Simulation summary

Within r²SCAN, Ba2PtH6 (Cmce) is found to have a highest LO frequency of the IR-active modes of 1729 cm-1.
Zn3InAlSe6 (R3) was studied in r2SCAN and r2SCAN+rVV10, where its highest LO frequency of the IR-active modes equals 377 cm-1.
K5CuSb2 (R-3m) was studied in r2SCAN and r2SCAN+rVV10, where its highest LO frequency of the IR-active modes equals 255 cm-1.
Within r²SCAN, ordered In0.5Al0.5N (I-42d) is found to have a highest LO frequency of the IR-active modes of 795 cm-1.
SrCaAuSb (F-43m) was studied in r2SCAN and r2SCAN+rVV10, where its highest LO frequency of the IR-active modes equals 169 cm-1.
Within r²SCAN, InTaO4 (I41md) is found to have a highest LO frequency of the IR-active modes of 827 cm-1.
Nd2Cu2O5 (Pbam) was studied in r2SCAN and HSE06, where its highest LO frequency of the IR-active modes equals 739 cm-1.
Within r²SCAN, olivine-type LiMgAsO4 is found to have a highest LO frequency of the IR-active modes of 922 cm-1.
Ca4As2S (I-42d) was studied in r²SCAN, where its highest LO frequency of the IR-active modes equals 279 cm-1.
Within r2SCAN and r2SCAN+rVV10, HfI4 (C2/c) is found to have a highest LO frequency of the IR-active modes of 201 cm-1.
Ca2Al2SiO7 (P-421m) was studied in r²SCAN, where its highest LO frequency of the IR-active modes equals 1014 cm-1.
Ca3BN3 (P4/mmm) was studied in r²SCAN, where its highest LO frequency of the IR-active modes equals 1775 cm-1.
Ba3InRhO6 (R-3c) was studied in r²SCAN, where its highest LO frequency of the IR-active modes equals 564 cm-1.
SrIn2S4 (Cccm) was studied in r2SCAN and r2SCAN+rVV10, where its highest LO frequency of the IR-active modes equals 353 cm-1.
Nb2Pd3Se8 (Pbam) was studied in r²SCAN, where its highest LO frequency of the IR-active modes equals 290 cm-1.
SrO3 (Aea2) was studied in r²SCAN, where its highest LO frequency of the IR-active modes equals 917 cm-1.
Within r2SCAN and r2SCAN+rVV10, fibrous red P (P-1) is found to have a highest LO frequency of the IR-active modes of 476 cm-1.
Within r2SCAN and PBEsol+U, MgV2Se4 (C2/m) is found to have a highest LO frequency of the IR-active modes of 321 cm-1.
Cd3BeTe4 (P-43m) was studied in r2SCAN and r2SCAN+rVV10, where its highest LO frequency of the IR-active modes equals 406 cm-1.
Within r²SCAN, Ca4GeS5 (I4) is found to have a highest LO frequency of the IR-active modes of 342 cm-1.
Within r2SCAN and r2SCAN+rVV10, Cd2TeS (I-42d) is found to have a highest LO frequency of the IR-active modes of 288 cm-1.
Within r2SCAN and r2SCAN+rVV10, NbO2I (Pnma) is found to have a highest LO frequency of the IR-active modes of 849 cm-1.
Within r²SCAN, orthorhombic ZnSb (Pbca) is found to have a highest LO frequency of the IR-active modes of 202 cm-1.
AlN (Fm-3m) was studied in r²SCAN, where its highest LO frequency of the IR-active modes equals 904 cm-1. In the lab, AlN (wurtzite, P63mc) shows a zone-centre LO phonon of 893 cm⁻¹ (A1).